crystal; system; theory; remark; result
reaction Ru(chd)(CO)3* → Ru(cyclo[CH2CHCHCHCHCH])(CO)3* + H* on Ru(0001) precovered with 7.5 CO per nm²; 1.59 nm² cell, chd: 1,3-cyclohexadiene; rev-vdW-DF2; "this method missed its lab check on clean surfaces' barriers; the barrier may be too high, as the path starts above the reactants' lowest state"; "activation barrier relative to the adsorbed reactant 1.52 eV; activation energy of the reverse reaction from the separately adsorbed products 1.33 eV; transition-state energy relative to the gas-phase reactant -1.87 eV"
neutral H atom interacting with a neutral I atom in vacuum; lowest electronic state found, positive if the I end is positive; scalar-relativistic r²SCAN; -; "μ(R = 0.25 Å) -0.06 D; μ(R = 0.3 Å) -0.07 D; μ(R = 0.35 Å) -0.09 D; μ(R = 0.4 Å) -0.14 D; μ(R = 0.45 Å) -0.22 D; μ(R = 0.5 Å) -0.33 D"